Relaxed structures from a DFT study of interstitial He at the C core of the basal 90° Shockley partial in SiC (P63mc)

They can include metastable forms and reference structures, such as a clean host or a free molecule. Learned potentials proposed many of the starting structures, and made any amorphous part.

The defect in the dipole's cell (C448HeSi448, charge +2), relaxed in r2SCAN:
897
Lattice="19.5527 -20.1928 -1.5565 17.7566 20.1928 1.5522 0 0 12.3107" pbc="T T T"
C 8.89 -5.502 -0.064
C 17.57 -17.965 -0.012
Si 19.368 -17.34 -0.007
C 19.451 -15.449 -0.009
Si 15.94 -14.79 -0.011
Si 21.243 -14.824 -0.01
C 15.969 -12.904 -0.011
C 21.282 -12.922 -0.012
Si 14.207 -12.27 -0.012
Si 19.512 -12.287 -0.011
Si 24.851 -12.312 -0.018
C 14.204 -10.4 -0.013
C 19.52 -10.396 -0.011
C 24.864 -10.399 -0.013
Si 12.43 -9.786 -0.014
Si 17.743 -9.765 -0.011
Si 23.083 -9.759 -0.011
Si 28.433 -9.767 -0.015
C 12.412 -7.915 -0.019
C 17.721 -7.873 -0.01
C 23.076 -7.846 -0.009
C 28.44 -7.834 -0.009
Si 8.883 -7.35 -0.036
Si 14.172 -7.282 -0.012
Si 19.49 -7.243 -0.009
Si 24.857 -7.206 -0.008
Si 30.233 -7.214 -0.016
C 14.133 -5.406 -0.009
C 19.439 -5.351 -0.007
C 24.83 -5.289 -0.003
C 30.257 -5.291 -0.02
Si 10.646 -4.886 -0.02
Si 5.404 -4.812 -0.022
Si 15.877 -4.749 -0.006
Si 21.202 -4.711 -0.008
Si 32.078 -4.698 -0.011
Si 26.618 -4.632 0.028
C 10.659 -3.056 -0.009
C 5.479 -2.926 -0.019
C 15.781 -2.858 0.002
C 21.092 -2.812 -0.01
C 32.156 -2.787 -0.015
Si 13.995 -2.256 0.004
Si 3.775 -2.248 0.008
Si 19.269 -2.201 -0.004
Si 24.654 -2.132 0.012
Si 30.373 -2.123 -0.027
C 13.8 -0.368 0.03
C 19.066 -0.314 0
C 35.991 -0.305 -0.003
C 26.568 -2.689 0.082
C 4.01 -0.354 0.064
Si 5.847 0.227 0.113
Si 12.008 0.227 0.069
He 7.808 0.601 0.222
Si 27.195 0.551 0.337
Si 9.472 0.207 1.221
C 8.068 -3.024 1.357
Si 25.06 0.539 1.431
C 8.999 2.12 1.424
C 20.223 -17.981 1.535
Si 22.036 -17.362 1.538
C 22.116 -15.467 1.53
C 16.803 -15.432 1.528
Si 23.919 -14.851 1.524
Si 18.585 -14.806 1.528
C 13.325 -12.882 1.528
C 18.622 -12.912 1.527
C 23.952 -12.939 1.523
Si 16.857 -12.279 1.527
Si 22.178 -12.296 1.526
C 11.549 -10.408 1.526
C 16.86 -10.398 1.527
C 22.19 -10.395 1.528
C 27.539 -10.41 1.524
Si 9.773 -9.803 1.522
Si 15.085 -9.774 1.527
Si 20.408 -9.763 1.529
Si 25.759 -9.76 1.526
C 9.765 -7.94 1.51
C 15.064 -7.893 1.526
C 20.392 -7.862 1.53
C 25.761 -7.835 1.53
Si 11.53 -7.322 1.525
Si 16.825 -7.256 1.529
Si 22.167 -7.23 1.53
Si 27.547 -7.198 1.534
C 6.254 -5.455 1.515
C 11.511 -5.463 1.529
C 16.775 -5.371 1.532
C 22.121 -5.332 1.532
C 27.555 -5.272 1.545
Si 8.028 -4.873 1.455
Si 13.245 -4.788 1.53
Si 18.529 -4.728 1.533
Si 23.892 -4.684 1.533
Si 29.38 -4.668 1.533
C 2.878 -2.874 1.542
C 13.176 -2.899 1.543
C 18.42 -2.833 1.536
C 23.783 -2.784 1.534
C 29.448 -2.762 1.533
Si 6.362 -2.366 1.531
Si 11.406 -2.318 1.528
Si 16.615 -2.218 1.543
Si 21.942 -2.181 1.533
Si 33.108 -2.182 1.53
C 21.708 -0.295 1.53
C 33.338 -0.284 1.51
Si 19.898 0.33 1.541
Si 35.155 0.34 1.531
Si 29.929 0.407 1.513
C 19.732 2.22 1.543
Si 5.176 2.797 1.547
Si 10.767 2.772 1.523
Si 16.158 2.823 1.548
Si 21.469 2.871 1.542
Si 31.86 2.903 1.543
C 5.246 4.699 1.538
C 10.698 4.671 1.534
C 16.072 4.713 1.544
C 21.4 4.751 1.545
C 31.919 4.781 1.543
Si 7.054 5.312 1.514
Si 12.476 5.321 1.542
Si 17.839 5.357 1.544
Si 23.146 5.41 1.55
Si 28.427 5.466 1.546
C 7.076 7.232 1.529
C 12.447 7.23 1.542
C 17.8 7.251 1.544
C 23.12 7.284 1.546
C 28.427 7.324 1.542
Si 10.656 7.853 1.54
Si 16.013 7.87 1.544
Si 21.341 7.891 1.544
Si 26.652 7.922 1.546
C 10.658 9.772 1.543
C 16.007 9.765 1.545
C 21.329 9.766 1.542
C 26.644 9.779 1.537
Si 14.229 10.4 1.545
Si 19.557 10.397 1.544
Si 24.867 10.387 1.539
C 14.249 12.309 1.547
C 19.57 12.287 1.545
C 24.866 12.252 1.534
Si 16.038 12.927 1.547
Si 21.345 12.899 1.542
C 16.09 14.824 1.55
C 21.384 14.78 1.542
Si 17.888 15.447 1.549
Si 27.654 -2.114 1.594
C 11.189 -0.43 1.602
C 1.327 -0.319 1.553
C 16.405 -0.331 1.561
Si 3.134 0.302 1.573
Si 14.58 0.285 1.586
C 3.343 2.192 1.553
C 14.39 2.178 1.553
C 30.082 2.29 1.554
C 24.92 2.38 1.552
Si 26.665 3.003 1.594
C 26.667 4.848 1.569
C 17.994 17.346 1.555
Si 16.247 17.99 1.553
C 28.151 -0.245 1.698
C 6.7 -0.54 1.771
C 8.268 -0.517 2.451
Si 8.805 -2.351 2.898
Si 8.882 -7.336 3.044
C 8.877 -5.477 3.018
Si 10.617 -4.829 3.049
Si 24.684 -2.133 3.044
C 30.778 -0.253 3.02
C 24.414 -0.244 3.005
Si 7.951 2.722 2.973
C 7.955 4.645 3.028
C 17.567 -17.965 3.067
Si 19.364 -17.339 3.07
C 19.448 -15.448 3.068
Si 15.95 -14.778 3.068
Si 21.24 -14.822 3.067
C 15.975 -12.897 3.067
C 21.28 -12.921 3.065
Si 14.209 -12.272 3.068
Si 19.511 -12.287 3.067
Si 24.854 -12.314 3.059
C 14.207 -10.403 3.066
C 19.52 -10.396 3.067
C 24.866 -10.401 3.065
Si 12.432 -9.791 3.064
Si 17.742 -9.766 3.067
Si 23.084 -9.76 3.067
Si 28.432 -9.766 3.065
C 12.419 -7.925 3.059
C 17.721 -7.874 3.068
C 23.076 -7.847 3.069
C 28.44 -7.834 3.074
Si 14.174 -7.282 3.063
Si 19.489 -7.243 3.069
Si 24.857 -7.207 3.069
Si 30.233 -7.215 3.076
C 14.136 -5.406 3.065
C 19.438 -5.352 3.072
C 24.832 -5.292 3.069
C 30.258 -5.292 3.084
Si 5.405 -4.822 3.066
Si 15.876 -4.747 3.071
Si 21.201 -4.712 3.071
Si 32.083 -4.704 3.075
Si 26.62 -4.634 3.073
C 5.486 -2.949 3.077
C 10.574 -2.934 3.055
C 15.777 -2.853 3.079
C 21.089 -2.816 3.072
C 32.171 -2.801 3.08
C 26.573 -2.692 3.072
Si 3.778 -2.252 3.081
Si 13.985 -2.248 3.087
Si 19.268 -2.202 3.076
Si 30.399 -2.13 3.071
C 3.958 -0.352 3.111
C 13.715 -0.366 3.144
C 19.063 -0.316 3.076
C 35.987 -0.304 3.078
Si 0.496 0.322 3.096
Si 17.255 0.312 3.089
Si 22.548 0.364 3.052
Si 32.554 0.373 3.06
C 6.067 2.13 3.067
C 11.674 2.122 3.092
C 17.078 2.204 3.084
C 22.36 2.248 3.081
C 32.702 2.257 3.078
C 27.527 2.374 3.141
Si 13.461 2.784 3.093
Si 18.828 2.846 3.081
Si 24.07 2.938 3.102
Si 34.485 2.876 3.078
Si 29.28 3.005 3.087
C 13.382 4.682 3.083
C 18.745 4.73 3.082
C 24.034 4.802 3.098
C 29.299 4.849 3.081
Si 9.762 5.281 3.067
Si 15.16 5.336 3.084
Si 20.501 5.377 3.083
Si 31.071 5.442 3.081
Si 25.782 5.453 3.103
C 9.759 7.21 3.077
C 15.124 7.239 3.083
C 20.465 7.263 3.083
C 25.771 7.313 3.089
Si 7.978 7.861 3.072
Si 13.335 7.86 3.084
Si 18.683 7.879 3.082
Si 23.994 7.909 3.085
Si 29.311 7.925 3.081
C 13.332 9.767 3.084
C 18.672 9.765 3.082
C 23.984 9.771 3.079
Si 11.553 10.415 3.083
Si 16.898 10.398 3.083
Si 22.21 10.393 3.081
C 11.567 12.341 3.086
C 16.916 12.297 3.085
C 22.216 12.271 3.08
Si 13.365 12.946 3.085
Si 18.697 12.916 3.084
Si 23.989 12.871 3.073
C 18.748 14.807 3.087
C 13.407 14.851 3.087
Si 20.534 15.424 3.085
Si 15.218 15.463 3.088
C 15.317 17.366 3.09
Si 18.902 17.976 3.096
Si 5.755 0.237 3.154
Si 11.84 0.221 3.196
Si 27.852 0.573 3.413
Si 8.337 0.214 4.287
C 8.055 -3.003 4.491
Si 29.99 0.544 4.502
C 8.797 2.082 4.506
C 20.222 -17.979 4.608
Si 22.035 -17.359 4.611
C 22.115 -15.465 4.604
C 16.801 -15.434 4.606
Si 23.919 -14.851 4.598
Si 18.584 -14.807 4.607
C 13.322 -12.887 4.607
C 18.621 -12.913 4.606
C 23.952 -12.939 4.598
Si 16.857 -12.278 4.607
Si 22.178 -12.297 4.603
C 11.55 -10.408 4.602
C 16.859 -10.397 4.607
C 22.19 -10.395 4.605
C 27.538 -10.412 4.601
Si 9.773 -9.804 4.597
Si 15.085 -9.772 4.605
Si 20.409 -9.762 4.606
Si 25.76 -9.76 4.604
C 9.766 -7.943 4.583
C 15.063 -7.89 4.604
C 20.393 -7.861 4.608
C 25.76 -7.833 4.608
Si 11.528 -7.319 4.588
Si 16.825 -7.256 4.607
Si 22.169 -7.227 4.608
Si 27.542 -7.189 4.613
C 6.256 -5.463 4.597
C 11.508 -5.456 4.581
C 16.774 -5.371 4.61
C 22.128 -5.326 4.609
C 27.533 -5.249 4.623
Si 8.019 -4.865 4.553
Si 13.249 -4.797 4.603
Si 18.528 -4.728 4.611
Si 23.903 -4.677 4.608
Si 29.336 -4.62 4.61
C 2.882 -2.866 4.622
C 13.185 -2.917 4.613
C 18.418 -2.834 4.614
C 23.817 -2.768 4.601
C 29.332 -2.637 4.606
Si 11.416 -2.364 4.625
Si 6.372 -2.3 4.608
Si 16.616 -2.218 4.619
Si 21.955 -2.18 4.606
Si 33.12 -2.181 4.61
C 1.346 -0.318 4.643
C 16.417 -0.331 4.627
C 21.714 -0.295 4.588
C 33.343 -0.285 4.607
Si 14.605 0.288 4.644
Si 19.898 0.331 4.608
Si 35.154 0.34 4.617
Si 25.116 0.398 4.591
C 3.362 2.187 4.635
C 14.406 2.18 4.627
C 19.728 2.22 4.619
C 24.961 2.287 4.629
C 30.132 2.385 4.621
Si 10.687 2.683 4.602
Si 5.202 2.781 4.628
Si 16.166 2.826 4.624
Si 21.464 2.871 4.618
Si 31.893 2.943 4.619
C 10.657 4.619 4.612
C 5.254 4.687 4.617
C 16.077 4.714 4.622
C 21.398 4.752 4.622
C 26.664 4.835 4.645
C 31.937 4.808 4.619
Si 7.064 5.293 4.59
Si 12.454 5.295 4.618
Si 17.842 5.358 4.621
Si 23.141 5.421 4.626
Si 28.427 5.456 4.629
C 7.079 7.221 4.606
C 12.437 7.215 4.619
C 17.802 7.252 4.622
C 23.117 7.291 4.623
C 28.427 7.318 4.622
Si 10.653 7.852 4.617
Si 16.015 7.87 4.621
Si 21.339 7.893 4.622
Si 26.652 7.921 4.624
C 10.657 9.771 4.62
C 16.007 9.765 4.622
C 21.328 9.767 4.62
C 26.644 9.777 4.615
Si 14.229 10.402 4.622
Si 19.556 10.397 4.622
Si 24.868 10.388 4.616
C 14.249 12.311 4.624
C 19.569 12.286 4.623
C 24.867 12.256 4.611
Si 16.039 12.928 4.624
Si 21.344 12.897 4.62
C 16.09 14.825 4.626
C 21.383 14.776 4.622
Si 17.888 15.448 4.627
C 17.994 17.348 4.634
Si 16.245 17.991 4.631
Si 27.389 -2.085 4.662
C 6.59 -0.404 4.691
Si 3.172 0.297 4.669
Si 26.666 2.984 4.668
C 11.031 -0.534 4.836
C 26.899 -0.238 4.764
C 9.485 -0.553 5.507
Si 8.974 -2.385 5.967
C 17.57 -17.965 6.143
Si 19.368 -17.339 6.147
C 19.451 -15.449 6.146
Si 15.94 -14.79 6.145
Si 21.243 -14.823 6.145
C 15.969 -12.904 6.144
C 21.282 -12.922 6.143
Si 14.207 -12.27 6.144
Si 19.512 -12.287 6.144
Si 24.852 -12.313 6.137
C 14.204 -10.4 6.143
C 19.52 -10.396 6.145
C 24.865 -10.4 6.142
Si 12.43 -9.786 6.141
Si 17.743 -9.765 6.145
Si 23.083 -9.759 6.144
Si 28.432 -9.767 6.14
C 12.412 -7.915 6.136
C 17.721 -7.873 6.145
C 23.076 -7.847 6.147
C 28.44 -7.835 6.146
Si 8.882 -7.35 6.119
Si 14.172 -7.281 6.143
Si 19.49 -7.243 6.147
Si 24.857 -7.206 6.147
Si 30.233 -7.214 6.139
C 8.889 -5.502 6.09
C 14.132 -5.405 6.146
C 19.439 -5.351 6.148
C 30.257 -5.292 6.135
Si 10.644 -4.885 6.135
Si 5.406 -4.813 6.134
Si 15.876 -4.748 6.149
Si 21.202 -4.711 6.148
Si 32.078 -4.698 6.144
C 10.653 -3.055 6.145
C 5.485 -2.927 6.136
C 21.092 -2.812 6.146
C 32.155 -2.787 6.14
Si 30.372 -2.123 6.128
C 24.274 -0.261 6.108
C 30.638 -0.225 6.084
Si 22.499 0.361 6.137
Si 32.503 0.376 6.129
C 11.693 2.121 6.145
Si 7.953 2.721 6.093
C 7.957 4.644 6.128
Si 9.76 5.28 6.147
Si 7.978 7.859 6.148
C 24.83 -5.289 6.152
Si 26.618 -4.632 6.183
C 15.778 -2.857 6.157
C 26.568 -2.689 6.237
Si 13.991 -2.254 6.159
Si 3.785 -2.24 6.165
Si 19.269 -2.2 6.151
Si 24.655 -2.132 6.167
C 13.792 -0.366 6.185
C 4.047 -0.347 6.226
C 19.067 -0.313 6.155
C 35.992 -0.305 6.153
Si 11.995 0.228 6.229
Si 0.491 0.324 6.169
Si 17.247 0.312 6.168
C 6.096 2.139 6.185
C 17.075 2.204 6.165
C 22.354 2.248 6.155
C 32.693 2.257 6.156
C 27.516 2.357 6.218
Si 13.469 2.794 6.156
Si 18.828 2.844 6.161
Si 24.068 2.94 6.151
Si 34.482 2.873 6.159
Si 29.271 2.961 6.176
C 13.385 4.687 6.158
C 18.745 4.729 6.161
C 24.032 4.802 6.159
C 29.293 4.823 6.167
Si 15.162 5.338 6.158
Si 20.501 5.376 6.161
Si 31.065 5.433 6.16
Si 25.783 5.451 6.177
C 9.759 7.209 6.154
C 15.125 7.24 6.159
C 20.465 7.262 6.161
C 25.771 7.312 6.165
Si 13.335 7.857 6.157
Si 18.683 7.879 6.161
Si 23.994 7.908 6.162
Si 29.311 7.926 6.159
C 13.334 9.764 6.159
C 18.672 9.765 6.161
C 23.984 9.771 6.157
Si 11.555 10.409 6.16
Si 16.898 10.398 6.161
Si 22.21 10.392 6.158
C 11.572 12.33 6.164
C 16.916 12.298 6.163
C 22.216 12.27 6.158
Si 13.367 12.943 6.165
Si 18.698 12.917 6.162
Si 23.991 12.867 6.153
C 13.412 14.847 6.167
C 18.748 14.808 6.165
Si 20.535 15.428 6.163
Si 15.221 15.462 6.167
C 15.324 17.363 6.17
Si 18.906 17.978 6.176
Si 5.93 0.242 6.279
Si 27.195 0.551 6.492
Si 9.408 0.204 7.352
C 8.069 -3.028 7.514
Si 8.028 -4.876 7.611
Si 25.061 0.539 7.586
C 8.968 2.095 7.571
C 20.223 -17.981 7.688
Si 22.036 -17.361 7.691
C 22.116 -15.466 7.685
C 16.803 -15.432 7.683
Si 23.918 -14.851 7.678
Si 18.585 -14.806 7.683
C 13.325 -12.882 7.683
C 18.622 -12.912 7.683
C 23.952 -12.94 7.677
Si 16.857 -12.279 7.682
Si 22.178 -12.297 7.681
C 11.549 -10.408 7.681
C 16.86 -10.398 7.682
C 22.19 -10.395 7.683
C 27.539 -10.411 7.679
Si 9.773 -9.803 7.678
Si 15.085 -9.774 7.682
Si 20.408 -9.763 7.684
Si 25.759 -9.76 7.681
C 9.765 -7.94 7.665
C 15.064 -7.893 7.68
C 20.392 -7.863 7.685
C 25.761 -7.835 7.685
Si 11.53 -7.322 7.68
Si 16.825 -7.256 7.684
Si 22.167 -7.23 7.686
Si 27.547 -7.198 7.689
C 6.255 -5.456 7.67
C 11.51 -5.463 7.683
C 16.775 -5.371 7.687
C 22.121 -5.332 7.687
C 27.555 -5.272 7.7
Si 13.243 -4.786 7.685
Si 18.528 -4.728 7.688
Si 23.892 -4.684 7.689
Si 29.38 -4.668 7.688
C 2.881 -2.872 7.696
C 13.17 -2.896 7.697
C 18.419 -2.833 7.691
C 23.783 -2.784 7.689
C 29.448 -2.762 7.688
Si 6.369 -2.36 7.68
Si 11.397 -2.311 7.681
Si 16.614 -2.217 7.698
Si 21.943 -2.181 7.688
Si 33.108 -2.182 7.685
Si 27.654 -2.114 7.75
C 11.158 -0.422 7.748
C 1.332 -0.318 7.706
C 16.403 -0.331 7.715
C 21.708 -0.295 7.686
C 33.338 -0.284 7.665
Si 3.145 0.302 7.721
Si 14.577 0.285 7.74
Si 19.898 0.33 7.696
Si 35.155 0.34 7.685
Si 29.929 0.407 7.669
C 3.346 2.193 7.706
C 14.388 2.177 7.708
C 19.732 2.22 7.699
C 30.082 2.29 7.71
C 24.92 2.38 7.707
Si 5.18 2.795 7.701
Si 10.754 2.755 7.674
Si 16.157 2.822 7.703
Si 21.469 2.871 7.697
Si 31.86 2.903 7.698
Si 26.665 3.003 7.749
C 5.246 4.696 7.692
C 10.689 4.658 7.689
C 16.071 4.712 7.699
C 21.4 4.751 7.701
C 26.667 4.848 7.725
C 31.919 4.781 7.698
Si 7.056 5.306 7.665
Si 12.47 5.314 7.697
Si 17.839 5.356 7.699
Si 23.146 5.41 7.705
Si 28.427 5.466 7.702
C 7.076 7.228 7.683
C 12.444 7.225 7.697
C 17.8 7.251 7.699
C 23.121 7.284 7.701
C 28.427 7.324 7.697
Si 10.655 7.85 7.695
Si 16.013 7.869 7.699
Si 21.341 7.89 7.7
Si 26.652 7.922 7.702
C 10.657 9.77 7.698
C 16.007 9.764 7.7
C 21.329 9.766 7.698
C 26.644 9.779 7.692
Si 14.229 10.399 7.7
Si 19.557 10.397 7.699
Si 24.867 10.387 7.695
C 14.249 12.308 7.703
C 19.57 12.287 7.7
C 24.866 12.251 7.69
Si 16.038 12.927 7.702
Si 21.346 12.899 7.697
C 16.09 14.823 7.705
C 21.386 14.78 7.698
Si 17.888 15.447 7.705
C 17.994 17.346 7.711
Si 16.247 17.991 7.709
C 6.739 -0.524 7.911
C 28.151 -0.246 7.854
C 8.274 -0.529 8.617
Si 8.808 -2.36 9.058
Si 7.939 2.717 9.131
C 17.567 -17.965 9.222
Si 19.364 -17.339 9.225
C 19.449 -15.448 9.223
Si 15.95 -14.778 9.223
Si 21.241 -14.822 9.222
C 15.975 -12.897 9.223
C 21.28 -12.921 9.221
Si 14.209 -12.272 9.223
Si 19.511 -12.287 9.222
Si 24.853 -12.314 9.214
C 14.207 -10.403 9.221
C 19.52 -10.396 9.223
C 24.866 -10.401 9.22
Si 12.432 -9.791 9.219
Si 17.742 -9.766 9.222
Si 23.084 -9.76 9.222
Si 28.432 -9.766 9.22
C 12.419 -7.925 9.214
C 17.721 -7.874 9.223
C 23.076 -7.847 9.224
C 28.44 -7.834 9.229
Si 8.882 -7.336 9.2
Si 14.174 -7.282 9.218
Si 19.489 -7.243 9.224
Si 24.857 -7.207 9.224
Si 30.233 -7.215 9.231
C 8.877 -5.477 9.174
C 14.136 -5.407 9.219
C 19.438 -5.352 9.227
C 24.832 -5.292 9.225
C 30.258 -5.292 9.239
Si 5.406 -4.818 9.219
Si 10.618 -4.83 9.204
Si 15.876 -4.747 9.226
Si 21.2 -4.712 9.226
Si 32.083 -4.704 9.23
Si 26.62 -4.634 9.228
C 5.489 -2.942 9.226
C 10.576 -2.937 9.211
C 15.776 -2.853 9.233
C 21.088 -2.816 9.227
C 32.17 -2.801 9.235
C 26.573 -2.692 9.227
Si 3.779 -2.251 9.234
Si 13.984 -2.249 9.241
Si 19.268 -2.202 9.231
Si 24.684 -2.133 9.2
Si 30.399 -2.13 9.227
C 19.063 -0.316 9.231
C 30.777 -0.253 9.175
C 35.987 -0.304 9.231
C 24.414 -0.244 9.16
Si 0.494 0.322 9.247
Si 17.254 0.312 9.243
Si 22.548 0.364 9.208
Si 32.554 0.372 9.215
C 6.061 2.129 9.225
C 11.665 2.118 9.245
C 17.078 2.204 9.239
C 22.36 2.248 9.237
C 32.702 2.257 9.234
Si 13.456 2.781 9.248
Si 18.828 2.846 9.236
Si 34.485 2.876 9.233
Si 29.28 3.005 9.243
C 7.953 4.641 9.184
C 13.38 4.68 9.238
C 18.745 4.73 9.237
C 29.299 4.849 9.237
Si 9.759 5.277 9.223
Si 15.158 5.335 9.239
Si 20.501 5.377 9.238
Si 31.071 5.442 9.237
C 9.758 7.207 9.232
C 15.123 7.238 9.238
C 20.465 7.263 9.238
C 25.771 7.313 9.244
Si 7.978 7.86 9.226
Si 13.333 7.858 9.238
Si 18.683 7.879 9.238
Si 23.994 7.909 9.24
Si 29.311 7.925 9.237
C 13.332 9.766 9.239
C 18.672 9.765 9.238
C 23.984 9.771 9.235
Si 11.553 10.414 9.237
Si 16.898 10.398 9.239
Si 22.21 10.392 9.236
C 11.567 12.341 9.241
C 16.917 12.297 9.24
C 22.216 12.271 9.235
Si 13.365 12.946 9.24
Si 18.698 12.917 9.24
Si 23.989 12.87 9.228
C 18.749 14.807 9.242
C 13.406 14.851 9.242
Si 20.536 15.426 9.239
Si 15.218 15.463 9.243
C 15.317 17.366 9.245
Si 18.904 17.977 9.25
C 3.96 -0.352 9.264
C 13.709 -0.366 9.295
Si 5.758 0.237 9.3
Si 11.83 0.217 9.343
C 27.527 2.374 9.297
Si 24.07 2.938 9.257
C 24.034 4.802 9.254
Si 25.782 5.453 9.259
Si 27.852 0.573 9.569
Si 8.347 0.202 10.424
C 9.766 -7.943 10.738
Si 11.529 -7.32 10.744
C 11.509 -5.457 10.737
Si 8.02 -4.864 10.711
C 8.055 -3.001 10.651
C 21.714 -0.295 10.744
Si 25.116 0.398 10.746
Si 29.99 0.544 10.657
C 8.79 2.081 10.665
Si 7.061 5.297 10.743
C 20.221 -17.98 10.763
Si 22.033 -17.359 10.767
C 22.115 -15.465 10.76
C 16.801 -15.434 10.762
Si 18.584 -14.807 10.763
Si 23.918 -14.85 10.754
C 13.322 -12.887 10.762
C 18.621 -12.913 10.762
C 23.951 -12.939 10.754
Si 16.857 -12.278 10.762
Si 22.178 -12.296 10.759
C 11.55 -10.408 10.758
C 16.859 -10.397 10.762
C 22.19 -10.395 10.761
C 27.538 -10.411 10.756
Si 9.773 -9.804 10.753
Si 15.085 -9.772 10.76
Si 20.409 -9.762 10.761
Si 25.759 -9.759 10.759
C 15.063 -7.89 10.759
C 20.393 -7.861 10.763
C 25.76 -7.833 10.763
Si 16.825 -7.256 10.762
Si 22.169 -7.227 10.763
Si 27.542 -7.189 10.768
C 6.256 -5.46 10.752
C 16.774 -5.371 10.765
C 22.127 -5.326 10.765
C 27.533 -5.249 10.779
Si 13.251 -4.799 10.758
Si 18.528 -4.728 10.766
Si 23.903 -4.677 10.763
Si 29.336 -4.62 10.765
C 2.879 -2.869 10.774
C 13.19 -2.921 10.768
C 18.418 -2.834 10.769
C 23.817 -2.768 10.756
C 29.332 -2.637 10.761
Si 11.425 -2.369 10.78
Si 6.369 -2.3 10.762
Si 16.616 -2.218 10.773
Si 21.955 -2.18 10.761
Si 33.12 -2.182 10.765
Si 27.389 -2.085 10.818
C 6.578 -0.407 10.84
C 1.339 -0.319 10.794
C 16.416 -0.332 10.78
C 33.344 -0.285 10.762
Si 3.158 0.298 10.814
Si 14.604 0.287 10.796
Si 19.897 0.331 10.763
Si 35.154 0.34 10.772
C 3.356 2.187 10.789
C 14.404 2.18 10.78
C 19.728 2.22 10.774
C 24.961 2.287 10.784
C 30.132 2.385 10.777
Si 10.684 2.681 10.759
Si 5.195 2.783 10.785
Si 16.165 2.825 10.778
Si 21.464 2.871 10.773
Si 31.893 2.943 10.775
Si 26.666 2.984 10.823
C 10.656 4.618 10.769
C 5.252 4.688 10.772
C 16.076 4.714 10.776
C 21.397 4.751 10.777
C 26.664 4.836 10.8
C 31.937 4.808 10.775
Si 12.454 5.294 10.774
Si 17.841 5.358 10.776
Si 23.14 5.421 10.782
Si 28.427 5.456 10.785
C 7.079 7.223 10.76
C 12.437 7.215 10.775
C 17.801 7.252 10.776
C 23.117 7.291 10.779
C 28.427 7.318 10.777
Si 10.653 7.852 10.771
Si 16.014 7.87 10.776
Si 21.339 7.893 10.777
Si 26.652 7.921 10.78
C 10.657 9.772 10.775
C 16.007 9.765 10.777
C 21.328 9.768 10.775
C 26.644 9.777 10.77
Si 14.229 10.402 10.777
Si 19.556 10.397 10.777
Si 24.868 10.389 10.772
C 14.249 12.311 10.779
C 19.569 12.286 10.778
C 24.867 12.257 10.767
Si 16.039 12.928 10.779
Si 21.345 12.898 10.775
C 16.09 14.825 10.781
C 21.385 14.778 10.776
Si 17.888 15.448 10.781
C 17.993 17.348 10.787
Si 16.245 17.991 10.785
C 26.899 -0.238 10.919
C 11.048 -0.542 10.986
C 9.527 -0.546 11.651
Si 8.982 -2.378 12.122
C 30.638 -0.225 12.239
C 24.274 -0.261 12.264
Si 0.488 0.323 12.324
Si 17.247 0.312 12.323
Si 22.499 0.361 12.292
Si 32.503 0.376 12.284
C 6.077 2.142 12.341
C 11.696 2.12 12.301
C 17.075 2.203 12.319
C 22.354 2.248 12.31
C 32.693 2.257 12.311
Si 7.956 2.756 12.252
Si 13.471 2.794 12.31
Si 18.828 2.843 12.316
Si 24.068 2.94 12.306
Si 34.482 2.873 12.314
Si 29.271 2.961 12.331
C 7.958 4.66 12.284
C 13.386 4.688 12.313
C 18.745 4.729 12.316
C 24.032 4.802 12.314
C 29.293 4.823 12.322
Si 9.765 5.287 12.303
Si 15.162 5.338 12.313
Si 20.501 5.376 12.316
Si 31.065 5.433 12.315
Si 25.783 5.451 12.332
C 9.76 7.213 12.309
C 15.126 7.24 12.314
C 20.465 7.262 12.316
C 25.771 7.312 12.321
Si 7.978 7.861 12.303
Si 13.336 7.859 12.312
Si 18.683 7.879 12.316
Si 23.994 7.908 12.317
Si 29.311 7.926 12.314
C 13.334 9.765 12.314
C 18.672 9.765 12.316
C 23.984 9.771 12.312
Si 11.555 10.41 12.315
Si 16.897 10.398 12.316
Si 22.21 10.392 12.314
C 11.572 12.33 12.319
C 16.916 12.297 12.318
C 22.216 12.271 12.313
Si 13.367 12.943 12.32
Si 18.697 12.917 12.317
Si 23.99 12.869 12.308
C 13.412 14.847 12.323
C 18.748 14.808 12.319
Si 20.534 15.427 12.317
Si 15.221 15.462 12.322
C 15.324 17.364 12.325
Si 18.903 17.977 12.329
C 27.516 2.357 12.373
